When CaTiO3 (perovskite, Pnma) is measured, the formation enthalpy is -1658.5 kJ/mol (298 K). According to BEEF-vdW, tetragonal CaTiO3 [I4/mcm] (remark: doubtful: it includes the strain energy of another functional's geometry) has a formation energy of -3.19 eV per atom.

At the MS-B86bl level, V2Ru [Cmcm] (remark: doubtful: it includes the strain energy of another functional's geometry) shows a formation energy of -0.37 eV per atom.

At the PBEsol level, Li4Cd2Si2SeS5Te2 [P1] shows a formation energy of -0.82 eV per atom.

At the rev-vdW-DF2 level, WIr5Al4 [P4/mmm] (remark: doubtful: it includes the strain energy of another functional's geometry) shows a formation energy of -0.73 eV per atom.

According to LDA, Cr2CoC [Pnma] (remark: doubtful: it includes the strain energy of another functional's geometry) has a formation energy of -0.14 eV per atom.

At the HSE06 level, Ba3In2As4 [C2/m] shows a formation energy of -0.98 eV per atom.

At the PBEsol+D3 level, CsK5S6 [Amm2] (remark: doubtful: it includes the strain energy of another functional's geometry) shows a formation energy of -1.05 eV per atom.

According to PET-MAD-S 1.6 (machine-learned potential), Ca3Pd2Au7 [C2/m] has a formation energy of -0.58 eV per atom.

According to r2SCAN-L, Au2AgSn4 [R-3m] (remark: doubtful: it includes the strain energy of another functional's geometry) has a formation energy of -0.01 eV per atom.

According to LDA, HfZn3AlGa2 [C2/m] (remark: doubtful: it includes the strain energy of another functional's geometry) has a formation energy of -0.17 eV per atom.

According to PBEsol, BaMgO2 [Pnma] has a formation energy of -2.61 eV per atom.

According to r²SCAN, Cs2CuAuI6 [I4/mmm] has a formation energy of -0.99 eV per atom.

At the LDA level, CdZnS2 [I-42d] shows a formation energy of -0.80 eV per atom.

According to r²SCAN, V4CrTe4 [I4/m] has a formation energy of -0.34 eV per atom.

At the PBEsol level, Co2PtNi2Al5 [P4/mmm] shows a formation energy of -0.69 eV per atom.

According to rVV10, Mg2Pb3S3Se2 [R3m] (remark: doubtful: it includes the strain energy of another functional's geometry) has a formation energy of -0.91 eV per atom.

At the MACE-MPA-0 (machine-learned potential) level, Ta3NbV2N3 [P1] shows a formation energy of -0.86 eV per atom.

At the vdW-DF-cx level, Ga2AlAsTeS2 [Cm] (remark: doubtful: it includes the strain energy of another functional's geometry) shows a formation energy of -0.55 eV per atom.

According to mBEEF, Nb2V3Al [R-3m] has a formation energy of -0.14 eV per atom.

At the PBEsol level, LaNiSnSi [Cmcm] shows a formation energy of -0.80 eV per atom.

According to HSE06+D3(BJ), a sheet of ordered Hf0.5Ti0.5Se1.25Te0.75 [Pm] (layer count 1) (remark: doubtful: it includes the strain energy of another functional's geometry) has a formation energy of -1.02 eV per atom.

At the PET-OMat-S (machine-learned potential) level, Co4ZrNbGe4 [Cmmm] shows a formation energy of -0.32 eV per atom.

At the HSE06 level, LaPd3Ge [Imma] shows a formation energy of -0.90 eV per atom.

At the PET-OMat-S (machine-learned potential) level, La2YIn3Te6 [C2/m] shows a formation energy of -1.06 eV per atom.

According to r2SCAN+D4, InAl3GaSb5 [Cm] (remark: doubtful: it includes the strain energy of another functional's geometry) has a formation energy of -0.22 eV per atom.

According to PBEsol, Cr2SnSi3 [C2] has a formation energy of -0.03 eV per atom.

According to MACE-MPA-0 (machine-learned potential), GeSbTe3 [P21/m] (remark: doubtful: it includes the strain energy of another functional's geometry) has a formation energy of -0.11 eV per atom.

According to LDA, Zr6C3O2 [C2/m] (remark: doubtful: it includes the strain energy of another functional's geometry) has a formation energy of -1.79 eV per atom.

According to SevenNet-0 (machine-learned potential), wurtzite-derived Mg2SbN3 has a formation energy of -0.42 eV per atom.

At the r2SCAN+rVV10 level, TiNbGe2Si2 [C2] (remark: doubtful: it includes the strain energy of another functional's geometry) shows a formation energy of -0.44 eV per atom.

According to OFR2, wolframite InNbO4 has a formation energy of -2.38 eV per atom.

At the MS1 level, Zr6AlGa2N3 [C2/m] shows a formation energy of -1.14 eV per atom.